CaF2-type NiSi2, migration of the P(Si)–V(Si) pair, path: the lowest for long-range travel / DFT (r2SCAN) (remark: not checked against measurements) / E_m 1.45 eV / migration volume ΔV_m = ∂E_m/∂P 3.0 Å³ / dE_m/dε for in-plane biaxial strain, (001) plane (ε > 0 in tension, min. over orientations) -39 meV/% / rate of change of the diffusion barrier with equibiaxial tensile strain in the (001) plane, highest value over orientations 14 meV/% / min. dE_m/dε over orientations (uniaxial stress ∥ [100], tensile ε > 0) -25 meV/% / highest change in migration barrier per unit tensile strain over all orientations, uniaxial stress along [100] 7 meV/%
single Ti vacancy at the mixed Si/Ti-terminated Ti5Si3(10-10) surface (Mn5Si3 type), most stable bulk-truncated termination / DFT (PBEsol) (remark: the same calculation in r2SCAN missed its lab check on pure metals' adatoms; a lower path may exist) / hopping barrier across [001] 2.55 eV / Arrhenius activation energy for diffusion (formation + migration) at right angles to [001], stoichiometric material at 300 °C 4.32 eV
diffusion of the Si self-interstitial along the (011) twin boundary in C54 TiSi2, lattice parameters labelled so that a < b < c / DFT (PBEsol) (remark: not checked against measurements) / diffusion barrier along [100] 0.72 eV / diffusion barrier along [01-1] 0.42 eV / lowest activation energy for migration along the boundary minus that in the bulk 0.33 eV / migration barrier in the easiest direction minus the bulk's, plus the segregation energy -1.08 eV
Ti2N (space group P42/mnm), vacancy-mediated migration of Cu, on the Ti sublattice, in a pair with one Ti vacancy / optB86b-vdW on r2SCAN geometries (remark: not checked against measurements; activation energies built on it missed their lab check) / migration energy for three-dimensional diffusion 2.21 eV / highest transition-state energy among the impurity hops, referenced to the ground-state impurity–vacancy complex 0.56 eV
Ni_ad on Al-terminated NiAl(210) (CsCl prototype), most stable bulk-truncated termination / RPBE (remark: the same calculation in r2SCAN missed its lab check on pure metals' adatoms) / diffusion barrier E_m along [001] 1.01 eV / total activation energy of diffusion (E_form + E_mig) in the [001] direction, stoichiometric crystal at 300 °C 1.30 eV / hopping barrier across [001] 1.26 eV / Arrhenius activation energy for diffusion (formation + migration) at right angles to [001], stoichiometric material at 300 °C 1.55 eV
bixbyite In2O3 (space group Ia-3), Ge migration by the interstitial mechanism, path: the lowest for long-range travel, charge +4 / DFT (r2SCAN) (remark: depends on the cell's size; not checked against measurements) / E_m 1.22 eV
Al2Cu (space group I4/mcm), vacancy-mediated migration of Mg, on the Al sublattice, in a pair with one Al vacancy / PBEsol on r2SCAN geometries (remark: not checked against measurements; an upper bound; activation energies built on it missed their lab check) / barrier to migration parallel to the (110) plane 1.03 eV / upper limit on the migration energy for diffusion in all three dimensions 1.49 eV / highest transition-state energy among the impurity hops, referenced to the ground-state impurity–vacancy complex 0.77 eV
TaSi2 (space group P6222), vacancy-mediated migration of Co, on the Si sublattice, in a pair with one Si vacancy / optB86b-vdW on r2SCAN geometries (remark: not checked against measurements; activation energies built on it missed their lab check) / diffusion barrier along [001] 0.90 eV / upper limit on the migration energy for diffusion in all three dimensions 1.01 eV / highest transition-state energy among the impurity hops, referenced to the ground-state impurity–vacancy complex 0.90 eV
diffusion of the interstitial H along the Σ13 (510)[001] symmetric tilt grain boundary in diamond-cubic Si, charge +1 / DFT (r2SCAN) (remark: not checked against measurements; no finite-size charge correction) / diffusion barrier along [001] 0.90 eV / diffusion barrier along [1-50] 0.92 eV / lowest activation energy for migration along the boundary minus that in the bulk 0.42 eV
diffusion of the Al self-interstitial in bulk IrAl / DFT (PBEsol) (remark: the same calculation in r2SCAN missed its lab check) / migration energy barrier 0.51 eV
TiB2 (space group P6/mmm), vacancy-mediated migration of Ag, on the Ti sublattice, in a pair with one Ti vacancy / HSE06 on r2SCAN geometries (remark: not checked against measurements; a hybrid on so coarse a k-mesh is unreliable in a metal; activation energies built on it missed their lab check) / barrier to migration parallel to the (001) plane 5.30 eV
Ta4N3 (space group I4/mmm), vacancy-mediated migration of Ru, ordered alloy, substitutional on the Ta site, paired with a Ta vacancy / optB86b-vdW on r2SCAN geometries (remark: not checked against measurements; activation energies built on it missed their lab check) / barrier to migration parallel to the (001) plane 3.57 eV / upper limit on the migration energy for diffusion in all three dimensions 4.01 eV / highest transition-state energy among the impurity hops, referenced to the ground-state impurity–vacancy complex 1.48 eV
WN (space group Pm-3m), Al migration by the interstitial mechanism / PBEsol on r2SCAN geometries (remark: not checked against measurements; a structure wasn't relaxed in its final electronic state) / migration energy for three-dimensional diffusion 7.49 eV / solution energy at the highest saddle point, relative to bulk Al 5.89 eV
the Ir vacancy on fcc Ir(111), ideal cut / RPBE (remark: the same calculation in r2SCAN missed its lab check on pure metals' adatoms) / activation energy for migration 2.07 eV / activation energy of diffusion, formation plus migration 3.53 eV
CuAu-I ordered GaInAs2, diffusion of interstitial Mg, an ordered alloy, path: the lowest for long-range travel within one plane, charge +2 / hybrid DFT (HSE06) (remark: not checked against measurements) / E_m 0.88 eV
Al adatom on the Ca-terminated C15 Al2Ca(111) surface, lowest-energy displacement pattern found for the top atoms in the termination's own unit cell / RPBE (remark: the same calculation in r2SCAN missed its lab check on pure metals' adatoms; uses lower magnetic states in which it wasn't relaxed; this form of the face wouldn't be stable in equilibrium) / activation energy for migration 0.64 eV / E_a of diffusion, formation energy included, stoichiometric crystal at 300 °C 1.46 eV